Computed values

rhombohedral Ba₂BiSbO₆ by rSCAN (remark: doubtful: it includes the strain energy of another functional's geometry) → BaBiO₃–BaSbO₃ mixing energy (R3̄ endmembers as reference) -146.2 meV per atom